DFT results

crystal  space group  theory  ΔEf [eV per atom]
NiPdGe  P63/mmc  GGA-PBEsol  -0.39
Y2La4O9  P2_1/c, No. 14  r²SCAN  -3.70
Ru15Sr8P16  P-4m2, No. 115  r²SCAN  -1.02
Rh3Co3SrAs4  P-6m2, No. 187  r²SCAN  -0.47
Zr16Hf4O37S  P1, No. 1  r²SCAN  -3.58
Pt2B  Pa-3  r²SCAN  -0.23
Ga2Ho  Imma, No. 74  HSE  -0.69
Ti9Hf2SbO24  P2, No. 3  HSE  -3.08
Mo5O12  Ia-3d  r2SCAN+U  -1.93
Ca4Li4Si2S5  R-3m, No. 166  r²SCAN  -1.66
Nb4LaKO12  Pmc2_1, No. 26  r²SCAN  -3.05
Zr2BN  P6_3/mmc, No. 194  r²SCAN  -1.37
Ta2MgN4  P4_122, No. 91  HSEsol  -1.15
Fe3(AsO3)(AsO4)2  P1  r2SCAN+U  -1.44
ZrHfO4  C2/m, No. 12  r²SCAN  -3.69
Pt6La4O19  I23, No. 197  r²SCAN  -1.78